Simulation summary

Q: What does DFT (PBEsol) give for orthorhombic K2GeAs2 (space group Ibam, orthorhombic) (remark: doubtful: it includes the strain energy of another functional's geometry)?
A: The formation enthalpy is -0.38 eV per atom.